Computed values

C21H15N3O (P-1, No. 2) was studied in r²SCAN+rVV10, where its number of 2p electrons per nitrogen atom in filled states equals 3.5 and its barycentre of the filled part of the N 2p band referenced to the valence band edge Ev equals -4.60 eV.
Within r²SCAN+rVV10, CuK2HCl6 (P2_1/c, No. 14) is found to have an enthalpy of formation of -1.30 eV/atom.
CoMnBaAs2 (I-4m2, No. 119) was studied in r2SCAN, where its Fermi-level density of states equals 0.14 per eV per atom.
Within r²SCAN+rVV10, Rb2HgCdBr6 (C2/m) is found to have an atomic volume of 32.5 Å^3/atom.